Computed values

(0001) β-Si3N4 bearing 6.0 Si-H bonds and 6.0 NH groups per nm², etch step (*N)2(*NH)SiH + HF(g) + H2O(g) → (*N)(*NH)SiHF + *NH + H2O(g) (HF breaking the Si-N back bond (to *N), with H2O as the proton's relay), 1.50 nm² cell by r²SCAN+rVV10 (remark: not checked against measurements; a better way to the gas may need less) -> energy required to desorb the volatile reaction product 0.32 eV
amorphous SiO2 terminated by -OSi(CH₃)₃ at 2.1 nm⁻² and -OH at 2.1 nm⁻², etch step (*O)3Si(OH) + HF(g) + NH3(g) → (*O)2SiF(OH) + *OH + NH3(g) (HF breaking the Si-O back bond, with NH3 as the proton's relay), at the Si that starts bonded to O at 1.60, O at 1.61, O at 1.62 and O at 1.65 Å, whose 1.61 Å bond breaks, 1.45 nm² cell by r²SCAN+rVV10 (remark: not checked against measurements; a better way to the gas may need less; one patch of a glass that a learned potential made; one site of one small amorphous model) -> energy required to desorb the volatile reaction product 0.63 eV